DFT results

Q: What does r2SCAN+rVV10 give for charge-compensated Mg-doped tetragonal Hf$_{0.5}$Zr$_{0.5}$O$_2$ (P42/nmc) with Mg on 3.12% of cation sites and vacancies on 1.56% of O sites (clamped to the polar phase's (111) plane at -2% biaxial strain, in its own lowest orientation, one quasi-random Zr16Hf15MgO63 cell) (remark: the tetragonal cell is distorted, and is tetragonal only on average)?
A: The Bader charge of Mg (average) is 1.77 e, the Bader charge of Hf (average) is 2.73 e, the Bader charge of Zr (average) is 2.69 e and the Bader charge of O (average) is -1.36 e.